Calculated properties

compound, space group, system, method, remark, result
baddeleyite-type HfO2, -, "substitutional carbon on the oxygen site next to substitutional tungsten on the hafnium site (C_O–W_Hf), charge 0, on the O site with 3 Hf at 2.04 to 2.14 Å, atom: W with 1 C at 1.77 Å and 6 O at 2.02 to 2.47 Å, part of the defect", HSE06 ΔSCF on r2SCAN geometries, "such values missed their lab check, which had only other elements", W 4f core-level binding energy shift relative to substitutional W on the Hf site in charge state +2 -3.42 eV
V-for-Ti substitution in amorphous Ti35Al15N50, -, mean over sites, PBEsol on r2SCAN geometries, not checked against measurements; a learned potential made the glass, energy of substitution with V and Ti chemical potentials taken from the bulk elements 1.20 eV
rocksalt MgO, -, "substitutional lithium on the magnesium site next to substitutional nitrogen on the oxygen site (Li_Mg–N_O), charge +3, Cs symmetry, atom: the defect's Li, with 3 O, 1 N and 3 Mg as neighbours", r2SCAN meta-GGA, -, on-site IFC along the stiffest principal axis (rest of the lattice fixed) 11.5 eV/Å²; middle eigenvalue of the on-site force-constant matrix with all other atoms held fixed 8.29 eV/Å²; minimum principal value of the onsite force-constant tensor Φii (all other atoms clamped) 8.00 eV/Å²
regular Si-Si bond with added H and OH near the interface of SiO2 on Si(001), -, 0.2 Å into the amorphous SiO2 from interface 2, r2SCAN meta-GGA, one site in one model; its depth differs with its charge; this method missed its lab check, "silicon-hydrogen bond length, charge state 0 1.461 Å; harmonic Si-H stretch frequency at charge 0 2368 1/cm; Si-H stretch wavenumber with anharmonic correction, charge 0 2314 1/cm; harmonic Si–D stretching frequency, charge state 0 1704 1/cm; anharmonic Si-D stretch wavenumber at charge state 0 1676 1/cm"
SiH4 adsorbed on Ir(211) precovered with 1.6 hfac per nm², -, "1.82 nm² cell, hfac: hexafluoroacetylacetonate", rev-vdW-DF2, it may split as it lands, length of the Si–H bond in the adsorbed state 1.49 Å
MoOF4* → MoOF3* + F* on Mo(110) precovered with 14.3 Al/nm², -, 1.12 nm² cell, rev-vdW-DF2, -, "length of the breaking Mo-F bond in the transition state 1.98 Å; ν_imag of the transition state (magnitude, slab frozen) 74 1/cm; q_Bader(ads) at the TS -2.68 e; ZPE correction to Ea,fwd 0.00 eV"
amorphous oxide of In and Ga in the atomic ratio 2:1, -, "In atom (with a share of the trapped electrons; neighbours O at 2.14, 2.19, 2.23, 2.27 and 2.44 Å; nearest metal Ga at 3.14 Å; 2.06 Å from the defect) at an O vacancy (charge 0; the missing O was bonded to 2 In and 2 Ga; nearest metals Ga at 1.6 Å, In at 2.1 Å, Ga at 2.2 Å, In at 2.4 Å and Ga at 3.4 Å)", r2SCAN meta-GGA, "such values missed their lab check, which had only other elements; a learned potential made the glass; the structure isn't a minimum in HSE06; the sign means little, as η is near 1", QCC C_Q for In-115 115 MHz; asymmetry parameter η of the electric field gradient tensor 1
hydroxylated (111) surface of bixbyite Y2O3 with a bridging OH density of 3.1 nm⁻², -, "band of the rock of CH3 bonded to Si (the highest in wavenumber of 3 such; 3 modes per cell) at the reacting site after the step O-H* + SiMe3(NMe2) → O-SiMe3* + HNMe2, 1.9 nm² cell", DFT (PBEsol), "not checked against measurements; the product may have lower forms; rough, from few k-points", in-plane IR intensity per cell (x + y) 270 km/mol
"polar orthorhombic (Pca21) Hf0.5Zr0.5O2 with La on 6.25% of the cation sites, Gd on 6.25% of the cation sites and compensating vacancies on 3.12% of the O sites", -, "stress-free, one quasi-random Hf14Zr14La2Gd2O62 cell, uniform polarization reversal through the tetragonal structure", r2SCAN+rVV10, not checked against measurements; the tetragonal structure is distorted; the reversed state isn't stable, activation energy to reach the tetragonal phase 22.7 meV per formula unit
MgZn7Se8, F-43m, "substitutional antimony on the magnesium site (Sb_Mg), an ordered alloy", DD-RSH-CAM, -, "zero-phonon transition energy for electron capture by the q = +2 defect 2.28 eV; E_rel (e⁻ capture at q = +2) 0.45 eV; average phonon energy for electron capture in charge state +2 25 meV; HR factor S, lower limit (e⁻ capture, charge state +2) 18.2; classical ΔEb for nonradiative electron capture at charge +2 1.86 eV; emission maximum assuming radiative electron capture by a center of charge +2 1.83 eV"
reaction Zn(C2H5)2* → Zn(C2H5)* + C2H5* on Ru(0001) precovered with 3.1 Me-amd per nm², -, "1.59 nm² cell, Me-amd: N,N'-dimethylacetamidinate", r2SCAN+rVV10//rev-vdW-DF2, the same calculation in rev-vdW-DF2 missed its lab check on clean surfaces' barriers; any barrier to entering the layer is left out; the top lies below the separated reactants or products, saddle-point energy with respect to the gaseous reactant -1.17 eV
polar o-Hf0.5Zr0.5O2 co-doped on the cation sublattice with Sr (6.25%) and Ta (12.5%), -, "stress-free, one quasi-random Hf13Zr13Ta4Sr2O64 cell, single domain, axis 1 the long one and 3 along the polarization as counted from fluorite", r2SCAN+rVV10, not checked against measurements, stiffness tensor element c44 82 GPa; stiffness tensor element c55 76 GPa; stiffness tensor element c66 110 GPa
H interstitial defect in amorphous InGaZnO4, -, 168-atom sample no. 1, HSE06 (relaxed in HSE06) + transition-state theory with r2SCAN prefactors, "a learned potential made the glass; the activation energy is too high, to judge by measurements", "lg(D0 / cm² s⁻¹), charge state +1, Arrhenius fit over 100–400 °C -0.5"
diamond cubic Si, -, "substitutional selenium atom next to a substitutional tin atom (Se_Si–Sn_Si), net spin 0 μB at charge +2 and 1 μB at charge +1", HISS, such values missed their lab check, "reorganization energy in charge state +2, from the optimized geometry of charge state +1 0.04 eV; Huang–Rhys factor on the q = +2 potential energy surface, starting from the q = +1 structure 1.5; ħΩ (charge +2, +2/+1 configuration coordinate) 25 meV; reorganization energy in charge state +1, from the optimized geometry of charge state +2 0.03 eV; Huang–Rhys factor on the q = +1 potential energy surface, starting from the q = +2 structure 1.4; ħΩ (charge +1, +2/+1 configuration coordinate) 24 meV"
decomposition of chemisorbed or physisorbed CH2C(O)CHC(CH2)O to surface-bound CH2C(O)CHC(CH)O and H on Al/Ru-terminated RuAl(110), -, -, rev-vdW-DF2, -, "length of the breaking C-H bond in the transition state 1.61 Å; ν_imag of the transition state (magnitude, slab frozen) 800 1/cm; q_Bader(ads) at the TS -1.95 e; ZPE correction to Ea,fwd -0.15 eV"
elementary step SiH2I2* → SiH2I* + I* on the Si termination of tetragonal WSi2(112) at 8.0 nm⁻² Cl precoverage, -, 1.24 nm² cell, r2SCAN+rVV10//rev-vdW-DF2, "the same calculation in rev-vdW-DF2 missed its lab check on clean surfaces' barriers; the layer has a lower arrangement that the search missed; the surface itself rearranges; counts from the reactant's rearranged layer; the top may be too high, as its layer is in a higher form than the reactant's; may include a further rebuilding of the surface; no saddle, and the path may rise further", energy of the highest point on the proposed path relative to the gas-phase reactant 2.36 eV
gaseous Te(NHMe)(NEtMe), -, name: (ethylmethylamido)(methylamido)tellurium, binary-encounter-Bethe (BEB) theory on G0W0 levels//ωB97X-D3(BJ), not checked against measurements, electron-impact total ionization cross section (TICS) at 8 eV 0.0451 Å²; electron-impact total ionization cross section (TICS) at 10 eV 1.08 Å²; electron-impact total ionization cross section (TICS) at 12 eV 2.39 Å²; electron-impact total ionization cross section (TICS) at 15 eV 4.88 Å²; electron-impact total ionization cross section (TICS) at 20 eV 9.92 Å²; electron-impact total ionization cross section (TICS) at 30 eV 16.9 Å²
β-Si3N4(0001) functionalized with NH2 at 6.0/nm² and NH at 6.0/nm², -, "band of the Si-N stretch of NH2 bonded to Si (one mode per cell) at the reacting site before the step N-Hf(NH2)(NMe2)2* + NH3 → N-Hf(NH2)2(NMe2)* + HNMe2 (earlier: Hf(NMe2)4 binds at N-H and loses NMe2 as HNMe2, then NH3 replaces the grafted group's NMe2 with NH2, releasing HNMe2), 1.5 nm² cell", r2SCAN+rVV10, -, avg. bond length (stretching bonds) 1.711 Å; longitudinal Cartesian force constant between the bonded atoms 21.5 eV/Å²; relative contribution of the named vibration to the band 79 %
a-Al2O3 with OH coverage of 7.2 nm⁻², -, "N atom (bonded to 2 C and Zr; accepting an H bond from O) of intact adsorbed ZrCp(NMe2)3, coverage 0.45 per nm²", PBEsol ΔSCF on r2SCAN+rVV10 geometries, "its lab check passed, but had no case like this; one small patch, and a learned potential made the glass; the surface is metastable, as it has a lower form; at best metastable, as a reacted form is lower; a bond of the surface opens", "N 1s core ionization energy (relative to the vacuum level of the surface with no adsorbate, calibrated using one experimental peak) 403.23 eV"
pristine cobalt (0001) substrate, -, "surface Co atom (bonded to 9 Co, and to Ru of the adsorbate; level with the adsorbate-free surface's top heavy atom; one of 3 alike) beside intact adsorbed RuCp2, coverage 1.19 per nm²", r2SCAN ΔSCF on r2SCAN+rVV10 geometries, "its lab check passed, but had no case like this; partly dissociated, with a bond stretched by over 18%; its calibration, in a metal, may not carry over; at best metastable, as a reacted form is lower; about the mean of a spin-split line", "binding energy of the Co 2p3/2 photoemission line (zero at the Fermi level, calibrated using one measured line) 778.43 eV"
Zn2SnO4, P4122, "Ti on Zn's site, on the 4a site with 6 O neighbours at a mean 2.13 Å", HSE06 hybrid DFT, this method missed its lab check on levels, "ZPL (h⁺ capture at q = +1) 2.78 eV; reorganisation energy λ for hole capture by a centre of charge +1 1.10 eV; ⟨ħω⟩ (h⁺ capture, initial q = +1) 69 meV; lower bound on the HR factor for hole capture at charge +1 16.0; classical NMP hole-capture barrier (initial charge state +1) 0.64 eV; luminescence band maximum for radiative capture of a hole by the defect with charge +1 1.68 eV"
NbAs, I4_1md, "suspended (112)-oriented film, 1.13 nm in thickness,, 10 atomic layers, unlike faces with the top one Nb-terminated, with 3.2 O atoms/nm² adsorbed in an ordered layer on the top face", PBEsol on rescaled r2SCAN geometries, not checked against measurements, "E_ads per O atom (vs. ½ O2, negative = exothermic, ZPE excluded) -4.36 eV"
AlSb, F-43m, "C on Sb's site at the intrinsic stacking fault on (111), charge -1, relative to its site in the bulk on the polar fault's lower-energy side", HSE06 on r2SCAN geometries (VASP), not checked against measurements; uncertain by about 0.005 eV from the potential step across the fault, "relative energy of the site in a hexagonally stacked layer 0.5 Å from the fault centre towards the anion-terminated face 0.032 eV; site energy at 3.1 Å from the fault center toward the cation face (hexagonal stacking) 0.030 eV; E_site (cubic stacking, 4.0 Å from the fault midplane toward the anion face) 0.010 eV"
zincblende AlAs, F-43m, "substitutional carbon on the arsenic site next to substitutional tellurium on the arsenic site (C_As–Te_As), charge 0, Cs symmetry, local vibrational mode: the 9th highest of 13 found about its light atoms, mostly of atoms other than the defect's C, in a phonon gap", r2SCAN meta-GGA, "its lab check passed, but had no case like this; further local modes may be missing", harmonic vibrational wavenumber 290 1/cm
4H-SiC, -, "carbon-on-silicon antisite next to substitutional magnesium on the silicon site (C_Si–Mg_Si), 4H polytype, charge +1, Cs symmetry, local vibrational mode: the 2nd highest of 4", RPBE at r2SCAN's lattice, the ground state's spin is unsure; may lie within the host's longitudinal optical band, harmonic vibrational wavenumber 976 1/cm
quartz (SiO2), P3_221, "substitutional rhenium on the silicon site (Re_Si), charge 0, spin 1/2, about C2 symmetry, nucleus: Si with 4 O at 1.61 to 1.62 Å, 3.11 Å from the atom with the most spin, mean of 2 alike", HSE06 hybrid DFT, -, site spin magnetisation (Voronoi-cell integration) 0.005 electrons; local s-channel spin population (PAW-sphere projection) 0.002 electrons; local p-channel spin population (PAW-sphere projection) 0.003 electrons; integrated d spin density inside the atomic PAW sphere 0.001 electrons
Ti2N, P4_2/mnm, "S_i diffusion, at rest S takes a site of N and pushes that atom out, at the highest saddle for diffusion along [001], S next to 8 Ti and 4 N", r2SCAN meta-GGA, -, minimum S-Ti distance 2.24 Å; minimum S-N distance 2.70 Å; d(S–nearest ideal Ti site) 1.93 Å; jump length of S 1.51 Å
corundum-type Ga2O3, -, platinum interstitial (Pt_i), HSE06 hybrid DFT, -, "r_min(Pt–O), charge state q = +2 1.99 Å; r_min(Pt–O), charge state q = 0 1.93 Å"
fluorine transfer from adsorbed SiFN(CH3)2 to the Si-terminated HfSi(210) surface (b < c < a setting) to form adsorbed SiN(CH3)2, -, -, harmonic transition-state theory on r2SCAN+rVV10//rev-vdW-DF2, the same calculation in rev-vdW-DF2 missed its lab check on barriers, "log10 kf(200 °C) in s⁻¹ 5.4; log10 kf(300 °C) in s⁻¹ 6.7; log10 kf(400 °C) in s⁻¹ 7.7; common logarithm of the rate constant of the back reaction in s⁻¹ per site, at 300 °C and unit coverages 6.1"
SiH4* dissociation into SiH3* and H* on Si-terminated NbSi2(10-12) with 16.9 preadsorbed Nb atoms per nm², -, 1.53 nm² cell, rev-vdW-DF2, this method missed its lab check on clean surfaces' barriers; the surface itself rearranges; counts from the reactant's rearranged layer; the layer is metastable, saddle-point energy with respect to the gaseous reactant -2.31 eV
InSb, F-43m, "cleavage fracture on (111) planes, cut between atomic planes 2.84 Å apart, with In outermost on one side and Sb on the other", r2SCAN+rVV10 on r2SCAN geometries, not checked against measurements; may depend on the slab's thickness, unrelaxed work of separation (both surfaces combined) 1.819 J m⁻²
Os2Al3, I4/mmm, "free-standing 3.09 nm thick (101) film, 51 atomic layers, both faces Al-terminated and cut 0.59 Å above the next Al layer, 300 K, current along [010]", RPBE on rescaled r2SCAN geometries, not checked against measurements; functionals differ widely on its moments, ballistic conductance divided by width (Gb/W) 19.4 G₀/nm; specific ballistic conductance Gb/A 0.479 ×10¹⁵ S/m²; Sharvin conductance per unit area relative to the bulk value 0.893; ratio of electrical conductivity to that of the bulk for a common constant relaxation time 0.695; ratio of majority-spin to total ballistic conductance 50 %